First-principles data

gaseous SH(NMe2), name: (dimethylamido)hydridosulfur | ωB97M-V//ωB97X-D3(BJ) | weight of S-centered 3p orbitals in the fragmented anion's excess-electron orbital 94 % | root-mean-square (RMS) radius of the attached electron's orbital in the fragmented anion 1.6 Å
gaseous SH(NEt2), name: (diethylamido)hydridosulfur | ωB97M-V//ωB97X-D3(BJ) | weight of S-centered 3p orbitals in the fragmented anion's excess-electron orbital 93 % | root-mean-square (RMS) radius of the attached electron's orbital in the fragmented anion 1.7 Å
gaseous SiF3(SMe), name: trifluoro(methanethiolato)silane | ωB97M-V//ωB97X-D3(BJ) | weight of S-centered 3p orbitals in the fragmented anion's excess-electron orbital 88 % | weight of Si-centered 3p orbitals in the fragmented anion's excess-electron orbital 6 % | root-mean-square (RMS) radius of the attached electron's orbital in the fragmented anion 1.4 Å